Compound  Space group  Method  Result
tetragonal Sr₂AlMoO₆  I4/mmm  r2SCAN+U  electron density-of-states effective mass 2.4 m0; 300 K effective density of conduction-band states NC 9.2e+19 cm⁻³; spacing of the two lowest conduction bands in the spin channel of the CBM 0.13 eV; hole effective mass mp* 2.4 m0; hole density-of-states effective mass 3.4 m0; effective density of states at the valence band edge at 300 K 1.6e+20 cm⁻³
C10H17NO3  P21  r2SCAN+rVV10  electron density-of-states effective mass 1.1 m0; 300 K effective density of conduction-band states NC 2.8e+19 cm⁻³; spacing of the two lowest CBs 0.43 eV; hole effective mass mp* 9.2 m0; hole density-of-states effective mass 11 m0; effective density of states at the valence band edge at 300 K 8.7e+20 cm⁻³
orthorhombic SrGa₂Te₂Se₂  Cccm  r2SCAN+rVV10  electron density-of-states effective mass 0.34 m0; 300 K effective density of conduction-band states NC 4.9e+18 cm⁻³; spacing of the two lowest CBs 1.28 eV; hole effective mass mp* 0.68 m0; hole density-of-states effective mass 1.3 m0; effective density of states at the valence band edge at 300 K 3.6e+19 cm⁻³
orthorhombic EuCuScSeS₂  Cmcm  r2SCAN meta-GGA  electron density-of-states effective mass 1.4 m0; 300 K effective density of conduction-band states NC 4.1e+19 cm⁻³; spacing of the two lowest conduction bands in the spin channel of the CBM 0.13 eV; ΔE from CBM to opposite-spin CBM 0.01 eV; hole effective mass mp* 30 m0; hole density-of-states effective mass 13 m0
orthorhombic Na₂LiGaBr₄  Imma  r2SCAN+rVV10  electron density-of-states effective mass 0.76 m0; 300 K effective density of conduction-band states NC 1.7e+19 cm⁻³; spacing of the two lowest CBs 0.21 eV; hole effective mass mp* 1.8 m0; hole density-of-states effective mass 5.4 m0; effective density of states at the valence band edge at 300 K 3.2e+20 cm⁻³
Ag2AuPS4  Fmm2  r2SCAN meta-GGA  electron density-of-states effective mass 0.30 m0; 300 K effective density of conduction-band states NC 4.1e+18 cm⁻³; spacing of the two lowest CBs 1.24 eV; hole effective mass mp* 1.0 m0; hole density-of-states effective mass 1.2 m0; effective density of states at the valence band edge at 300 K 3.3e+19 cm⁻³
monoclinic Mg(HSeO₃)₂·4H₂O  C2/c  r2SCAN+rVV10  electron density-of-states effective mass 6.2 m0; 300 K effective density of conduction-band states NC 3.8e+20 cm⁻³; spacing of the two lowest CBs 0.04 eV; hole effective mass mp* 37 m0; hole density-of-states effective mass 27 m0; effective density of states at the valence band edge at 300 K 3.6e+21 cm⁻³
tetragonal CaMg₃GeN₄  I4₁/a  r2SCAN meta-GGA  electron density-of-states effective mass 0.28 m0; 300 K effective density of conduction-band states NC 3.7e+18 cm⁻³; spacing of the two lowest CBs 0.89 eV; hole effective mass mp* 5.0 m0; hole density-of-states effective mass 10 m0; effective density of states at the valence band edge at 300 K 8.1e+20 cm⁻³
monoclinic TeSO₄  C2/c  r2SCAN+rVV10  electron density-of-states effective mass 5.5 m0; 300 K effective density of conduction-band states NC 3.2e+20 cm⁻³; spacing of the two lowest CBs 0.28 eV; hole effective mass mp* 2.6 m0; hole density-of-states effective mass 3.1 m0; effective density of states at the valence band edge at 300 K 1.4e+20 cm⁻³
orthorhombic LaCuO₃  Pnma  r2SCAN meta-GGA  electron density-of-states effective mass 1.6 m0; 300 K effective density of conduction-band states NC 5.1e+19 cm⁻³; spacing of the two lowest conduction bands in the spin channel of the CBM 1.00 eV; hole effective mass mp* 0.59 m0; hole density-of-states effective mass 1.7 m0; effective density of states at the valence band edge at 300 K 5.6e+19 cm⁻³
triclinic C₁₂H₉BrClN₃O₄  P1̄  r2SCAN+rVV10  electron density-of-states effective mass 15 m0; 300 K effective density of conduction-band states NC 1.5e+21 cm⁻³; spacing of the two lowest CBs 0.14 eV; hole effective mass mp* 49 m0; hole density-of-states effective mass 19 m0; effective density of states at the valence band edge at 300 K 2.1e+21 cm⁻³
tetragonal BiCu₂InSe₄  I4̄2m  r2SCAN+rVV10  electron density-of-states effective mass 1.2 m0; 300 K effective density of conduction-band states NC 3.4e+19 cm⁻³; spacing of the two lowest CBs 0.24 eV; hole effective mass mp* 1.4 m0; hole density-of-states effective mass 4.3 m0; effective density of states at the valence band edge at 300 K 2.2e+20 cm⁻³
orthorhombic MoPO₄  Cmcm  r2SCAN+U  electron density-of-states effective mass 1.4 m0; 300 K effective density of conduction-band states NC 4.1e+19 cm⁻³; spacing of the two lowest conduction bands in the spin channel of the CBM 0.00 eV; hole effective mass mp* 4.6 m0; hole density-of-states effective mass 5.3 m0; effective density of states at the valence band edge at 300 K 3.1e+20 cm⁻³
orthorhombic CaLaCuTe₃  Cmcm  r2SCAN+rVV10  electron density-of-states effective mass 1.0 m0; 300 K effective density of conduction-band states NC 2.5e+19 cm⁻³; spacing of the two lowest CBs 0.15 eV; hole effective mass mp* 0.95 m0; hole density-of-states effective mass 1.1 m0; effective density of states at the valence band edge at 300 K 2.9e+19 cm⁻³
monoclinic Na₂SeO₃  P2₁/c  r2SCAN meta-GGA  electron density-of-states effective mass 1.8 m0; 300 K effective density of conduction-band states NC 6.1e+19 cm⁻³; spacing of the two lowest CBs 0.00 eV; hole effective mass mp* 3.0 m0; hole density-of-states effective mass 4.1 m0; effective density of states at the valence band edge at 300 K 2.1e+20 cm⁻³
orthorhombic Sr₄GaTaO₈  Cmmm  r2SCAN meta-GGA  electron density-of-states effective mass 1.5 m0; 300 K effective density of conduction-band states NC 4.4e+19 cm⁻³; spacing of the two lowest CBs 0.32 eV; hole effective mass mp* 1.9 m0; hole density-of-states effective mass 3.0 m0; effective density of states at the valence band edge at 300 K 1.3e+20 cm⁻³
monoclinic SrCuAs₂O₇  P2₁/c  r2SCAN meta-GGA  electron density-of-states effective mass 17 m0; 300 K effective density of conduction-band states NC 1.7e+21 cm⁻³; spacing of the two lowest conduction bands in the spin channel of the CBM 0.00 eV; hole effective mass mp* 9.0 m0; hole density-of-states effective mass 8.1 m0; effective density of states at the valence band edge at 300 K 5.8e+20 cm⁻³
monoclinic Sr₂UVO₆  P2₁/c  r2SCAN+U  electron density-of-states effective mass 7.2 m0; 300 K effective density of conduction-band states NC 4.8e+20 cm⁻³; spacing of the two lowest conduction bands in the spin channel of the CBM 0.47 eV; hole density-of-states effective mass 37 m0; effective density of states at the valence band edge at 300 K 5.6e+21 cm⁻³; splitting between the top valence band and the next same-spin band 0.00 eV
triclinic TlSn₂VCl₈  P1̄  r2SCAN+U+rVV10  electron density-of-states effective mass 4.5 m0; 300 K effective density of conduction-band states NC 2.4e+20 cm⁻³; spacing of the two lowest conduction bands in the spin channel of the CBM 1.26 eV; ΔE from CBM to opposite-spin CBM 1.22 eV; hole effective mass mp* 3.9 m0; hole density-of-states effective mass 3.7 m0
C15H8F2O  Pmn21  r2SCAN+rVV10  electron density-of-states effective mass 12 m0; 300 K effective density of conduction-band states NC 1e+21 cm⁻³; spacing of the two lowest CBs 0.00 eV; hole density-of-states effective mass 20 m0; effective density of states at the valence band edge at 300 K 2.2e+21 cm⁻³; energy spacing of the two uppermost valence bands 0.00 eV
monoclinic Sn₄GeSe₆  Cc  r2SCAN+rVV10  electron density-of-states effective mass 1.7 m0; 300 K effective density of conduction-band states NC 5.5e+19 cm⁻³; spacing of the two lowest CBs 0.25 eV; hole effective mass mp* 0.46 m0; hole density-of-states effective mass 1.6 m0; effective density of states at the valence band edge at 300 K 5e+19 cm⁻³
trigonal Rb₂KGaCl₆  P3̄m1  r2SCAN+rVV10  electron density-of-states effective mass 0.67 m0; 300 K effective density of conduction-band states NC 1.4e+19 cm⁻³; spacing of the two lowest CBs 1.70 eV; hole effective mass mp* 3.0 m0; hole density-of-states effective mass 6.1 m0; effective density of states at the valence band edge at 300 K 3.8e+20 cm⁻³
orthorhombic Rb₂NiCo₂S₄  Fmmm  r2SCAN meta-GGA  electron density-of-states effective mass 7.5 m0; 300 K effective density of conduction-band states NC 5.2e+20 cm⁻³; spacing of the two lowest conduction bands in the spin channel of the CBM 0.00 eV; hole effective mass mp* 14 m0; hole density-of-states effective mass 12 m0; effective density of states at the valence band edge at 300 K 1e+21 cm⁻³
NaPbVCl6  P312  r2SCAN+U+rVV10  electron density-of-states effective mass 8.1 m0; 300 K effective density of conduction-band states NC 5.8e+20 cm⁻³; spacing of the two lowest conduction bands in the spin channel of the CBM 1.16 eV; hole effective mass mp* 10 m0; hole density-of-states effective mass 9.0 m0; effective density of states at the valence band edge at 300 K 6.8e+20 cm⁻³